{"formula": "film of P4/mmm Sr₂Nb₅O₉(001) on P3₁21 Te(10-10)", "xc": "r2SCAN+rVV10", "smallest cross-interface atomic separation [Å]": 3.08, "interface dipole potential [eV]": -3.15}
{"formula": "film of Fm-3m Ag(111) on I4₁/amd TbPO₄(110)", "xc": "r2SCAN+rVV10", "smallest cross-interface atomic separation [Å]": 2.40, "interface dipole potential [eV]": 0.183}
{"formula": "film of Fm-3m Au(111) on Pnma Ca₂SiO₄(010)", "xc": "r2SCAN+rVV10", "smallest cross-interface atomic separation [Å]": 2.26, "interface dipole potential [eV]": 1.50}
{"formula": "film of R-3m BaGeF₆(01-12) on C2/m MgV₂O₆(001)", "xc": "r2SCAN+rVV10", "ideal work of separation [J m⁻²]": 0.585, "smallest cross-interface atomic separation [Å]": 2.29, "interface dipole potential [eV]": -0.688}
{"formula": "SnS₂/GeS heterobilayer", "xc": "r2SCAN+rVV10 with HSE06 band edges", "remark": "this method failed a lab check: barrier for holes", "VBO (GeS − SnS₂) [eV]": 1.77}
{"formula": "film of Fm-3m Pt(110) on Cmc2₁ Ge₂ON₂(110)", "xc": "r2SCAN+rVV10", "remark": "this method failed a lab check: work of separation", "ideal work of separation [J m⁻²]": 2.17}
{"formula": "P-3m1 CaZn₂P₂(0001)/Cmce LaOS(110)", "xc": "r2SCAN+rVV10 with HSE06 band edges", "VBO (CaZn₂P₂ − LaOS) [eV]": -0.154, "CBO (CaZn₂P₂ − LaOS) [eV]": -1.17}
{"formula": "film of P-4m2 InGaP₂(100) [zincblende (110)] on I-42d ZnSiAs₂(110)", "xc": "r2SCAN+rVV10", "ideal work of separation [J m⁻²]": 1.87, "smallest cross-interface atomic separation [Å]": 2.27, "interface dipole potential [eV]": 0.106}